Calculated properties

According to r2SCAN, the recoil ejection of HfF from the surface of hydroxylated monoclinic HfO2(-111) surface carrying 2.3 terminal and 2.3 bridging OH per nm², modified by F substitution of OH at 3.1 per nm² (HfF kicked as a unit along the outward surface normal, shared ligands included, bound by 6 Hf-O and 1 F-Hf bonds, Hf 2.01 Å below the topmost atom, 1.31 nm² supercell, T = 0 K) (remark: not checked against measurements) has a frozen-fragment dissociation energy for loss of neutral HfF of 23.82 eV.

According to HISS, a N substitutional on O in rhombohedral LAO (space group #167) (spin-polarized, total moment 0 μB at charge state +3 and 1 μB at charge state +2, not the lowest-energy structure but a metastable one at charge state +3) (remark: a lower electronic state was found; one charge is never the lowest (negative U); one vibration describes it poorly; from an extrapolated curve; such values missed their lab check) has a Huang–Rhys factor on the q = +2 potential energy surface, starting from the q = +3 structure of 160.

At the HSE06 level, the complex formed by a N substitutional on O and a Hf substitutional on Ge in alpha-quartz germania (space group #152) (charge +1, spin 1, about C1 symmetry, nucleus: Hf with 4 O at 1.90 to 2.27 Å and 1 N at 2.35 Å, part of the defect, 2.35 Å from the atom with the most spin) shows a spin-up minus spin-down electron count in the atom's Voronoi cell of -0.018 electrons, an atomic s spin population ρs (PAW sphere) of -0.001 electrons, a local p-channel spin population (PAW-sphere projection) of -0.001 electrons and a d contribution to the site's PAW-sphere spin magnetisation of -0.018 electrons.

At the HSE06 level, the complex formed by a W substitutional on Hf and a La substitutional on Zr in HZO (space group #7) (polar orthorhombic phase, Hf and Zr in alternate (001) planes, charge -3, spin 1, about C1 symmetry, nucleus: W with 6 O at 2.07 to 2.29 Å and 1 Zr at 2.85 Å, part of the defect and with the most spin) (remark: transition-metal guests' couplings missed their lab check; the orbital term is left out, and may be large; the isotropic part lacks core polarization; in a test radical the isotropic part was over 25% off the all-electron value) shows an axial part b of the tungsten-183 hyperfine interaction (A∥ = a_iso + 2b) of -3.82 MHz.

According to LAK on r2SCAN geometries, a Ga atom (bonded to 5 O; 3.14 Å from the defect) at an O vacancy holding two H (charge 0; as two H on metals; the missing O was bonded to 3 Ga; nearest metals Ga at 1.6 Å, Ga at 2.0 Å, Ga at 2.1 Å, Ga at 3.0 Å and Ga at 3.6 Å) in amorphous Ga2O3 (remark: such values missed their lab check; a learned potential made the glass) has a ⁷¹Ga quadrupole coupling constant (C_Q) of 19.3 MHz.

According to RPBE//r2SCAN+rVV10, the reaction O-H* + Ta(NMe2)5 → O-Ta(NMe2)4* + HNMe2 (first ligand exchange) on monoclinic ZrO2(001) with a bridging hydroxyl coverage of 7.5 OH/nm² (1.07 nm² surface cell) (remark: r2SCAN+rVV10 missed its lab check on barriers; crowded by its periodic images) has an energy barrier measured from the adsorbed state of 0.85 eV, an ETS relative to separated reactants of 1.83 eV and a ΔE‡_rev (adsorbed products) of 1.01 eV.

At the G0W0@ωB97X-D3(BJ)//ωB97X-D3(BJ) level, gaseous Rh(acac)(C2H4)2 (name: (acetylacetonato)bis(ethylene)rhodium) (remark: not checked against measurements) shows an IE of occupied level 1, numbered from the top with degenerate levels merged of 7.5 eV, an IE of occupied level 2, numbered from the top with degenerate levels merged of 8.2 eV, an IE of occupied level 3, numbered from the top with degenerate levels merged of 8.3 eV, an IE of occupied level 4, numbered from the top with degenerate levels merged of 8.5 eV, an IE of occupied level 5, numbered from the top with degenerate levels merged of 8.9 eV and an IE of occupied level 6, numbered from the top with degenerate levels merged of 9.5 eV.

At the PBEsol ΔSCF on r2SCAN+rVV10 geometries level, a C atom (in C5H5Co; bonded to H, 2 C and Co; one of 5 alike) of the adsorbed product of the step Co(C5H5)(CO)* → Co(C5H5)* + CO* (earlier: CoCp(CO)2 dissociates at its bond to CO) on bare Rh(111) (coverage 1.01 per nm²) (remark: not checked against measurements; may be in another magnetic state; the product may have lower forms) shows a core-level C 1s binding-energy shift (relative to C bonded to H, 2 C and Co in gaseous CoCp(CO)2, after adding the adsorbate-free surface's work function) of -1.72 eV.

At the BEEF-vdW on rescaled rev-vdW-DF2 geometries level, substitutional H at a site 3.6 Å below the Cu(100) surface (including vacancy formation, with H sitting at the side of the vacancy) (remark: the same calculation in rev-vdW-DF2 missed its lab check on pure metals) shows a ΔE_sub for H replacing Cu, gas-phase ½ H2 and solid Cu references of 1.40 eV and a segregation energy ΔE_seg referenced to a like site 5.4 Å beneath the surface (negative values favour this site) of 0.03 eV.

At the r2SCAN level, InSb (F-43m) with N replacing 6.25% of the Sb atoms (9.0×10²⁰ cm⁻³) (without spin-orbit coupling, r2SCAN+rVV10 cell size and shape kept as before doping, periodically spaced neutral dopants) (remark: not checked against measurements; the doped cell's gap is inverted; the doped cell is a semimetal) shows an electron–dopant scattering potential (rms matrix element × cell volume) for states 0.96 Å⁻¹ apart and 0.72 eV from the band edge of 160 eV Å³.

At the rev-vdW-DF2//r2SCAN+rVV10 level, the reaction O-BCl2* + N2H4 → O-BCl(NHNH2)* + HCl (co-reactant's ligand exchange; following O-H* + BCl3 → O-BCl2* + HCl; the grafted B is bonded to one O of the surface) on (101)-oriented alpha-cristobalite SiO2 with a silanol number of 4.9 OH/nm2 (all single silanols) (1.63 nm² supercell) (remark: r2SCAN+rVV10 missed its lab check on barriers; the saddle covers only part of the step) shows a reaction barrier with respect to the adsorbed initial state of 0.90 eV, a TS energy relative to isolated reactants of -0.78 eV and an overall Ea (max. rise from any state to a later state, incl. desorption) of 1.36 eV.

According to rev-vdW-DF2, the AlH(CH3)2* + CuI* → AlH(CH3)2I* + Cu* reaction on η2-phase CuAl(001) (Al/Cu-terminated, b < c < a) has a breaking Cu-I bond distance at the TS of 4.05 angstrom, a TS Al···I distance (bond formation) of 2.86 angstrom, a rigid-slab imaginary frequency at the first-order saddle point, given as a positive number of 56 cm⁻¹, a net adsorbate charge at the transition state from Bader analysis of -1.44 e and a ZPE correction to Ea,fwd of -0.01 eV.

According to rev-vdW-DF2, the reaction cyclo[CH(SiI)CHCHCHCH]* → cyclo[CH(Si)CHCHCHCH]* + I* on Ni/Si-terminated NiSi(010) (axes b < a < c) (remark: not checked against measurements) has a reaction energy with each species adsorbed separately of -0.10 eV.

At the r2SCAN+rVV10 level, a free-standing (0001) film of 6 cation layers cut from wurtzite (P63mc) AlN (2×2 cell, with 1 × (OH⁻ added on the positive face and H⁺ added on the negative face) per 33 Å² cell) (remark: not checked against measurements; includes the effect of the field from its faces' net charge; it may have no barrier to the lower form; only metastable) shows a surface excess stress per side of the slab, parallel to the 6.20 Å cell axis (negative if compressive) of -6.64 N/m, an excess in-plane normal force per unit width per face perpendicular to the 6.20 Å cell edge (positive in tension) of -6.62 N/m and an absolute in-plane excess shear stress per surface parallel to the 6.20 Å cell edge of 0.00 N/m.

At the rev-vdW-DF2 level, dissociation of adsorbed CHOH into COH* and H* on Al-terminated ZrAl3(110) (D0₂₃ structure) (remark: not checked against measurements) shows a reaction energy with each species adsorbed separately of 0.43 eV.

At the rev-vdW-DF2 level, the band of the symmetric Co-C stretch of CH bonded to two C and Co (one mode per cell) at the reacting site after the step CoCp(CO)2 → Co(C5H5)(CO)* + CO* on clean Ru(0001) surface (cell area 1.0 nm²) (remark: not checked against measurements; the product may have lower forms) shows an integrated IR absorption intensity per cell, polarised along the surface normal of 1.1 km/mol.

At the rev-vdW-DF2//r2SCAN+rVV10 level, the reaction Sn(HCOO)3* + F* → Sn vacancy + SnF(HCOO)3(g) at a top Sn atom (originally bonded to 5 O and 1 F) on fluorinated rutile SnO2 (110) facet with 9.3 × 10¹⁴ F atoms/cm² (1.29 nm² surface cell) (remark: not checked against measurements; a state may be metastable; sensitive to the slab's thickness) shows a ΔE_des of the etch product of 3.25 eV.

According to optB88-vdW on rev-vdW-DF2 geometries, an ordered monolayer of the amine C10H6F17N (R-NH2 → RNH2*, R = 1H,1H,2H,2H-perfluorodecyl) on bare WC(0001), ending in W (remark: not checked against measurements; a small difference, which magnifies errors) has a grafting energy per additional molecule between grafting densities of 2.28 and 2.73 nm⁻² (negative = favourable) of -2.4 eV and a grafting energy per additional molecule between grafting densities of 2.73 and 3.42 nm⁻² (negative = favourable) of -2.7 eV.

According to G0W0@ωB97X-D3(BJ)//ωB97X-D3(BJ), gaseous Hacnac (name: 4-methylamino-3-penten-2-one) has an IE of occupied level 1, numbered from the top with degenerate levels merged of 8.0 eV, an IE of occupied level 2, numbered from the top with degenerate levels merged of 9.1 eV, an IE of occupied level 3, numbered from the top with degenerate levels merged of 11.2 eV, an IE of occupied level 4, numbered from the top with degenerate levels merged of 12.4 eV, an IE of occupied level 5, numbered from the top with degenerate levels merged of 13.1 eV and an IE of occupied level 6, numbered from the top with degenerate levels merged of 13.3 eV.

At the DD-PBE0 on HSE06 geometries level, the complex formed by a B-on-N antisite defect and a B-on-N antisite defect in h-boron nitride (space group #194) (at the measured lattice, charge +1, spin 1/2, about Cs symmetry, nucleus: N with 3 B at 1.33 to 1.44 Å, 2.73 Å from the atom with the most spin) shows an isotropic ¹⁴N hfcc of 3.11 MHz, a ¹⁴N anisotropic hyperfine constant b (A∥ = a + 2b) of 5.20 MHz, a CQ(¹⁴N) of -1.11 MHz and a spin-up minus spin-down electron count in the atom's Voronoi cell of 0.093 electrons.

At the r2SCAN level, a Ge substitutional on Si in tungsten disilicide (space group #139) shows a net Bader charge of germanium of -0.19 e, a local magnetic moment on Ge of 0 μ_B, a relaxation volume ΔV_rel of 2.4 Å³, a shortest germanium-silicon distance of 2.61 angstrom and a shortest germanium-tungsten distance of 2.62 angstrom.

At the RPBE on rescaled r2SCAN geometries level, a free-standing 0.7 nm thick (110) film of Nb (space group Im-3m) (3 atomic layers, with 6.4 H atoms/nm² adsorbed in an ordered layer on the top face, 300 K, current along [001]) (remark: not checked against measurements) shows a ballistic conductance per unit width of 12.3 G₀/nm, a ballistic conductance per unit area of 1.34 ×10¹⁵ S/m², a ballistic conductance per area normalized to the bulk value of 0.710, a σ/σ_bulk (same constant τ) of 0.655 and a ballistic conductance ratio G/G_clean (same crystallographic direction) of 0.782.

According to PBEsol, the band of the bend of OH bonded to two Zn (the lower in wavenumber of 2 such; one mode per cell) at the reacting site before the step O-H* + O-AlCl2* → (O)2AlCl* + HCl (earlier: AlCl3 monomer binds at O-H and loses Cl as HCl) on a-InGaZnO4 (6.9 OH/nm²) (cell area 1.2 nm²) (remark: such values missed their lab check in r2SCAN+rVV10; one small patch, and a learned potential made the glass; other bonds also changed, which the equation doesn't show) has a harmonic normal-mode frequency of 743 cm⁻¹.

According to ωB97M-V//r2SCAN+rVV10, N2 adsorbed on a free monolayer of WS2 (coverage 0.72 per nm², intact) (remark: not checked against measurements) has an Ead (negative values indicate attraction to the surface) of -0.11 eV.